DFT results

## Magnéli phase Ti₆O₁₁
rev-vdW-DF2 results
remark: not checked against measurements; has imaginary modes; open d shells are described poorly without a U
formation energy: -3.18 eV/atom
expt.: formation enthalpy = -5248.1 kJ/mol, or -3.1996 eV/atom (298 K)